At the r2SCAN level, Cu5AuIn2 [I4/mmm] shows a calculated band gap of 0.00 eV. According to r2SCAN+D3(BJ), Pt5S3Se5Te2 [P3m1] (at a pressure of 6 GPa) has an atomic volume of 18.8 Å³ per atom.